Simulation summary

With r²SCAN with HSE06 band edges, we obtain for the $\mathrm{Pt_{i}}$ defect in CaF$_{2}$ [Fm$\bar{3}$m] (remark: a lower state may be missing) a no-phonon line energy for electron trapping by the defect in charge state +1 of 4.73 eV, an E$_{rel}$ (e⁻ capture at q = +1) of 2.38 eV and an emission linewidth at 300 K for electron capture by the +1 charge state of 0.90 eV.